Computed values

EAM (force field) gives CuZr [Cmcm, no. 63] a ΔE (vs. Cm phase) of 0.000 meV atom⁻¹.
PET-OMat-S (machine-learned potential) gives Ru2Ir9Co [P4/mmm, no. 123] a bulk modulus B of 306 GPa.
rev-vdW-DF2 predicts that CuSbF6 [R-3] has a formation energy of -2.07 eV per atom.
BEEF-vdW gives HfV5 [Cmmm, no. 65] a cell volume per atom of 15.0 Å^3/atom.